DFT results

crystal & symmetry & system & method & remark & result \\
\hline
interstitial hydrogen near the interface between amorphous Al$_2$O$_3$ and bixbyite In$_2$O$_3$(001) & - & depth 1.3 Å in bixbyite In$_2$O$_3$ (from interface 2), 1 O neighbours at q = +1, 1 In neighbours at q = -1 & HSE06 & one site in one model; shallow levels aren't counted & lowest-energy charge state throughout the gap of In$_2$O$_3$ (bixbyite) 1 e \\
GaAlAs$_2$ (space group P-4m2) in which C replaces 3.12% of the As atoms (6.8×10²⁰ cm⁻³) & - & neutral dopants arranged periodically in an ordered alloy, fixed undoped r2SCAN cell, without spin-orbit interaction & LAK on r²SCAN geometries & not checked against measurements & Fermi level penetration into the valence band (rigid bands of the pure host, same hole density) 0.185 eV; rigid-band density of states at the Fermi level of the undoped host at the same hole concentration 5.9e+21 per eV per cm³ \\
non-crystalline Ga$_2$O$_3$ & - & Ga atom (bonded to 5 O; 3.10 Å from the defect) at interstitial H (charge -1; as H on metal; nearest metals Ga at 1.5 Å, Ga at 2.4 Å, Ga at 3.1 Å, Ga at 3.2 Å and Ga at 3.3 Å) & LAK on r²SCAN geometries & such values missed their lab check; a learned potential made the glass; usually not the lowest form at this charge & NQCC C_Q for Ga-71 11.6 MHz \\
amorphous gallium zinc oxide with an atomic Ga:Zn ratio of 1:5 & - & O atom (bonded to 4 Zn; 3.55 Å from the defect) at an O vacancy (charge +2; the missing O was bonded to 1 Ga and 3 Zn; nearest metals Zn at 2.0 Å, Zn at 2.4 Å, Zn at 2.6 Å, Ga at 2.6 Å and Zn at 3.0 Å) & LAK on r²SCAN geometries & such values missed their lab check; a learned potential made the glass & ¹⁷O quadrupolar coupling constant C_Q -2.40 MHz \\
EtSH adsorbed on GaN(0001), with three Cl for every four top Ga atoms & - & molecularly adsorbed at 0.95 per nm² & rev-vdW-DF2//r²SCAN+rVV10 & not checked against measurements; the slab has an unscreened polarization field & E$_{ads}$ (negative for stable adsorption) -0.26 eV \\
transition state for the gas-phase silylation reaction Ti(CH$_3$)Cl$_3$ + SiH$_2$Cl$_2$ → Ti(SiHCl$_2$)Cl$_3$ + CH$_4$ & - & S = 0 pathway & ωB97X-D3(BJ) & - & H-C distance (forming bond) 1.44 Å; Mayer bond index for the forming H-C bond 0.34 \\
interstitial nitrogen just below the rhodium (100) surface & - & weakest-bound of 6 N_ads per cell (10.4 nm⁻²) taken to its lowest-energy N_sub site ≤ 2.15 Å deep, the rest remaining N_ads & rev-vdW-DF2 & a whole plane shifted sideways, so it may depend on the slab's size; metastable, as a structure with one of the layer's atoms under the surface lies lower & max. host atom displacement (combined effect of all N in the cell) 0.97 Å; host-lattice strain energy per cell due to all N atoms 4.45 eV \\
InMe3 adsorbed on a free monolayer of MoSe2 & - & molecularly adsorbed at 0.66 per nm² & ωB97M-V//r²SCAN+rVV10 & not checked against measurements & E$_{ads}$ (negative for stable adsorption) -0.64 eV \\
fully OH-covered Si-face 4H-SiC(0001) surface (one OH on each surface Si) & - & band of the symmetric Mo-O stretch of O bonded to Mo (one mode per cell) at the reacting site after the step O-H* + MoO2Cl2 → O-MoO2Cl* + HCl, 1.0 nm² surface cell & r²SCAN+rVV10 & an idealized termination; the product may have lower forms & avg. bond length (stretching bonds) 1.686 Å; Cartesian spring constant between the bonded atoms along the internuclear axis 48.2 eV/Å²; contribution of the assigned motion to the band 75 % \\
diamond-cubic Ge & Fd-3m & N on Ge's site next to a vacancy of Ge, at the measured lattice, charge -2, spin 1/2, about Cs symmetry, nucleus: Ge with 4 Ge at 2.46 to 2.50 Å, 4.44 Å from the atom with the most spin, mean of 2 alike & HSE06 & probably depends on the cell's size; sensitive to the k-mesh; the isotropic part lacks core polarization & smallest-magnitude principal value of the ⁷³Ge hyperfine tensor -6.86 MHz; germanium-73 hyperfine tensor eigenvalue with the middle absolute value -6.91 MHz; principal ⁷³Ge HFCC of greatest magnitude -9.47 MHz \\
Si$_2$Ta & P6$_2$22, hexagonal & interstitial Sb diffusion & RPBE on r²SCAN geometries & not checked against measurements & E$_m$ along [001] 2.32 eV; migration barrier in all three dimensions 2.81 eV; dissolution energy of Sb at the rate-limiting saddle point (reference: bulk antimony) 8.04 eV \\
amorphous In-Ga-Zn oxide (In:Ga:Zn = 10:1:1) & - & O atom (bonded to 3 In and 1 Ga; 3.21 Å from the defect) at an O vacancy (charge +2; the missing O was bonded to 2 In and 1 Ga; nearest metals Ga at 2.1 Å, In at 2.4 Å, In at 2.4 Å, Zn at 2.9 Å and In at 3.5 Å) & LAK on r²SCAN geometries & such values missed their lab check; a learned potential made the glass & ¹⁷O quadrupolar coupling constant C_Q -3.85 MHz \\